Computed values

W substituting for Ga near the a-HfO2/a-InGaZnO4 interface, a-InGaZnO4 side of interface 1, d = 2.8 Å
functional: r2SCAN meta-GGA
remark: one site in one model; one charge is only metastable; the glass itself may hold the carrier; the same calculation in HSE06 missed its lab check
(+3/+2) charge transition level above the VBM of amorphous InGaZnO4: 1.93 eV
(+3/+1) charge transition level above the VBM of amorphous InGaZnO4: 1.86 eV
(+2/+1) charge transition level above the VBM of amorphous InGaZnO4: 1.80 eV